## lutetium aluminum oxide LuAlO$_3$ [P6$_3$/mmc]
r2SCAN+rVV10 results
volume: 11.2 A^3/atom

## monoclinic ScOF [P21/c]
r2SCAN+rVV10 results
E$_f$: -4.13 eV atom⁻¹

## As$_2$HK$_2$Ti$_2$ [I4/mmm]
r2SCAN+rVV10 results
volume: 20.5 A^3/atom

## lead uranium selenide PbUSe$_3$ [Pnma]
r2SCAN+rVV10 results
volume: 27.2 A^3/atom

## GaIn3As4 at −1.6% strain
golden rule on k·p from HSE with spin-orbit coupling, exact exchange interpolated by composition results
B_rad: 0.843 10⁻¹⁰ cm³/s

## thorium beryllium phosphide ThBeP$_2$ [I-42d]
r2SCAN+rVV10 results
volume: 18.8 A^3/atom

## zircon-type ScPO4 [I41/amd]
r2SCAN results
E$_f$: -3.17 eV atom⁻¹

## 1T-TaSe2 [P-3m1]
r2SCAN+rVV10 results
E$_f$: -0.91 eV atom⁻¹

## anatase (O$_2$Ti)
r2SCAN+rVV10 results
total magnetic moment per atom: 0.00 μ_B/atom

## palladium silver telluride Pd$_5$AgTe$_2$ [I4/mmm]
r2SCAN+rVV10 results
total magnetic moment per atom: 0.00 μ_B/atom

## lutetium iridium germanide LuIrGe$_2$ [Immm]
r2SCAN results
volume: 18.4 A^3/atom

## Sr2ZnF6 [C2/c]
r2SCAN results
volume: 15.6 A^3/atom